First-principles data

Within PBEsol, VW (space group I41/amd) is found to have a ρ of 13.51 g/cm3, an average nearest-neighbor distance ⟨dNN⟩ of 2.656 Å, a lattice constant a of 6.138 Å and a unit-cell parameter c of 6.127 Å.

WMo2N3 (space group P63/mmc) was studied in PBEsol, where its ρ equals 11.73 g/cm3, its average nearest-neighbor distance ⟨dNN⟩ equals 2.160 Å, its lattice constant a equals 2.830 Å and its unit-cell parameter c equals 17.06 Å.

Within PBE, ZrTaC2 (space group P4/mmm) is found to have a ρ of 10.25 g/cm3, an average nearest-neighbor distance ⟨dNN⟩ of 2.284 Å, a lattice constant a of 3.241 Å, a unit-cell parameter c of 4.569 Å and an average Zr-site bond length (6 nearest neighbors) of 2.289 Å.

Sb2GaAs3 (space group P3m1) was studied in PBEsol, where its ρ equals 5.149 g/cm3, its average nearest-neighbor distance ⟨dNN⟩ equals 2.582 Å, its lattice constant a equals 3.936 Å, its unit-cell parameter c equals 12.93 Å and its average Sb-site bond length (4 nearest neighbors) equals 2.861 Å.

Ba2In2O5 (space group I4/mmm) was studied in PBEsol, where its ρ equals 6.402 g/cm3, its average nearest-neighbor distance ⟨dNN⟩ equals 2.266 Å, its lattice constant a equals 5.972 Å, its unit-cell parameter c equals 8.498 Å and its min. NN distance for In equals 1.986 Å.

IrAgCd4Al2 (space group R3m) was studied in PBEsol, where its ρ equals 8.722 g/cm3, its average nearest-neighbor distance ⟨dNN⟩ equals 2.687 Å, its lattice constant a equals 4.366 Å, its unit-cell parameter c equals 27.81 Å and its average Al-site bond length (14 nearest neighbors) equals 3.150 Å.

CuSnO2 (space group P4/nmm) was studied in PBE+D3(BJ), where its ρ equals 6.165 g/cm3, its average nearest-neighbor distance ⟨dNN⟩ equals 2.021 Å, its lattice constant a equals 3.822 Å, its unit-cell parameter c equals 7.900 Å and its average Cu-site bond length (4 nearest neighbors) equals 1.950 Å.

Within PBEsol, C2GeSi (space group R3m) is found to have a ρ of 4.621 g/cm3, an average nearest-neighbor distance ⟨dNN⟩ of 1.909 Å, a lattice constant a of 3.164 Å, a unit-cell parameter c of 15.51 Å and an average C-site bond length (4 nearest neighbors) of 1.938 Å.